Calculated properties

The band of the symmetric C-H stretch of CH2 bonded to two C (mixed with the C-H stretch of CH2 bonded to two C; one mode per cell) at the reacting site after the step Ru(chd)(CO)3 → Ru(chd)(CO)2* + CO (chd = 1,3-cyclohexadiene) on NH2/NH-terminated β-Si3N4(0001) (6.0 NH2 nm⁻², 6.0 NH nm⁻²) (1.5 nm² cell) was studied in r2SCAN+rVV10 (remark: such values missed their lab check in r2SCAN+rVV10; the product may have lower forms), where its harmonic vibrational frequency equals 2970 1/cm, its anharmonic frequency (Morse estimate) equals 2833 1/cm and its harmonic frequency of the deuterated isotopologue (D replacing H) equals 2165 1/cm.
The band of the O-H stretch of OH bonded to Hf and Si (one mode per cell) at the reacting site before the step O-H* + O-Hf(OMe)3* → (O)2Hf(OMe)2* + MeOH (earlier: Hf(OMe)4 monomer binds at O-H and loses OMe as MeOH) on amorphous SiO2 with 4.1 OH/nm² (1.5 nm² cell) was studied in GGA-PBEsol (remark: such values missed their lab check in r2SCAN+rVV10; one small patch, and a learned potential made the glass), where its harmonic vibrational frequency equals 3662 1/cm.
Within r2SCAN+rVV10, the band of the bend of OH bonded to two Hf (the 2nd highest in wavenumber of 4 such; one mode per cell) at the reacting site after the step O-H* + Si(nPr)Cl3 → O-Si(nPr)Cl2* + HCl on hydroxylated (-111) surface of monoclinic HfO2 with 2.3 terminal OH/nm² and 2.3 bridging OH/nm² (1.3 nm² cell) (remark: such values missed their lab check in r2SCAN+rVV10; the product may have lower forms) is found to have a harmonic vibrational frequency of 994 1/cm and a harmonic frequency of the deuterated isotopologue (D replacing H) of 723 1/cm.
An interstitial H atom in hexagonal La2O3 (charge -1, D3d symmetry, local vibrational mode: the highest of 3, 2-fold degenerate) was studied in r²SCAN, where its harmonic frequency equals 989 1/cm, its harmonic frequency calculated in the 70-atom host supercell with one k-point equals 997 1/cm and its harmonic frequency with the defect's H replaced by D equals 723 1/cm.
Within GGA-PBEsol, the band of the symmetric Si-Cl stretch of Cl bonded to Si (mixed with the Si-Si stretch of Si bonded to three Cl and Si; motion of the slab's own bonds; one mode per cell) at the reacting site after the step Si-H* + SiCl4 → Si-SiCl3* + HCl on H-terminated Si(100)-(2×1) (one H per dimer atom) (1.2 nm² cell) (remark: the product may have lower forms; less sure, as it couples to atoms that were held) is found to have a harmonic vibrational frequency of 380 1/cm.
The band of the N-N stretch of NH2 bonded to Mo and N (mixed with the wag of NH2 bonded to Mo and N; one mode per cell) at the reacting site after the step N2H4 → NHNH2* + H* (N2H4 dissociates at a bond to H) on Mo(110), with half a layer of O in threefold hollows (2×1) (1.1 nm² cell) was studied in GGA-PBEsol (remark: such values missed their lab check in r2SCAN+rVV10; the product may have lower forms), where its harmonic vibrational frequency equals 988 1/cm.
Within r²SCAN, an interstitial N atom complexed with a P substitutional on Si in 4H-SiC (4H polytype, charge +1, C1 symmetry, local vibrational mode: the highest of 4, mainly a stretch of C-N) is found to have a harmonic frequency of 1366 1/cm, a harmonic vibrational frequency with the defect's ¹⁴N replaced by ¹⁵N of 1344 1/cm and a harmonic frequency with ¹³C replacing one ¹²C atom 1.36 Å from the defect's N of 1338 1/cm.
The band of the Ga-O stretch of O bonded to three Ga and Zn (mixed with the Zn-O stretch of O bonded to three Ga and Zn; one mode per cell) at the reacting site before the step O-GaMe2* + H2O → O-GaMe(OH)* + CH4 (earlier: GaMe3 binds at O-H and loses Me as CH4) on amorphous InGaZnO4 with 6.9 OH per nm² (1.2 nm² cell) was studied in rev-vdW-DF2 (remark: such values missed their lab check in r2SCAN+rVV10; one small patch, and a learned potential made the glass; less sure, as it couples to atoms that were held), where its harmonic vibrational frequency equals 486 1/cm.
The band of the O-H stretch of hydrogen-bonded OH bonded to two Al and Ru (one mode per cell) at the reacting site after the step Ru(dmbd)(CO)3 → Ru(dmbd)(CO)2* + CO (dmbd = 2,3-dimethylbutadiene) on (0001)-oriented α-Al2O3 with a hydroxylated surface (15.3 bridging OH sites/nm²) (1.4 nm² cell) was studied in GGA-PBEsol (remark: such values missed their lab check in r2SCAN+rVV10; the product may have lower forms), where its harmonic vibrational frequency equals 3249 1/cm.
Within r2SCAN+rVV10, the band of the scissor of BH2 bonded to two Ge (one mode per cell) at the reacting site after the step B2H6(g) → BH3* + BH3(g) (at two bonded surface atoms (bare Ge and bare Ge)) on otherwise hydrogen-terminated Ge(110) surface (1.4 nm² cell) (remark: the product may have lower forms) is found to have a harmonic vibrational frequency of 1060 1/cm and a harmonic frequency of the deuterated isotopologue (D replacing H) of 788 1/cm.
The Ga self-interstitial complexed with a P substitutional on N in α-GaN (charge +3, Cs symmetry, local vibrational mode: the 3rd highest of 3, in a phonon gap) was studied in PBEsol at r2SCAN's lattice (remark: its lab check passed, but had no case like this), where its harmonic frequency equals 398 1/cm.
An interstitial H atom complexed with an O vacancy in hexagonal GeO2 (charge +1, C1 symmetry, local vibrational mode: the 2nd highest of 4, a bend or wag of H across its bond to O) was studied in PBEsol at r2SCAN's lattice, where its harmonic frequency equals 1249 1/cm.
The band of the antisymmetric C-H stretch of CH3 bonded to C (4 modes per cell) at the reacting site after the step ZnEt2 → ZnEt* + Et* on bare Ru(0001) (1.0 nm² cell) was studied in r2SCAN+rVV10 (remark: such values missed their lab check in r2SCAN+rVV10; the product may have lower forms), where its intensity-weighted harmonic frequency ΣI_iω_i/ΣI_i equals 3045 1/cm, its anharmonic frequency (Morse estimate) equals 2912 1/cm and its harmonic frequency of the deuterated isotopologue (D replacing H) equals 2253 1/cm.
The N self-interstitial complexed with a Ge substitutional on Al in wurtzite AlN (charge +1, Cs symmetry, local vibrational mode: the only one, mainly a stretch of N-N) was studied in HSE06 at r2SCAN's lattice, where its harmonic frequency equals 1353 1/cm.